First-principles data

GGA-PBEsol run on Au diffusion along the coincidence interface of Rh(111) with Ti-terminated TiN(111), matched at 16:13 surface cells, rotated by 13.9°, TiN strained by -0.4% and -0.4% (remark: the same calculation in r2SCAN missed its lab check; an idealized interface) finished: energy of the substitutional Au above the most stable state of Au there = 0.00 eV